DFT results

Q: What does r²SCAN+rVV10 give for La3NTe3 [C2/m]?
A: The E_form is -1.88 eV atom⁻¹.

Task: estimate the r²SCAN+rVV10 result for F54S3Sb20 [P1].
Answer: E_form -2.35 eV atom⁻¹

Task: estimate the HSE06 result for Ba4PdSe5 [I4/m].
Answer: E_form -1.69 eV atom⁻¹

Q: What does HSE06 give for Be4LaN4Na [I422]?
A: The E_form is -1.03 eV atom⁻¹.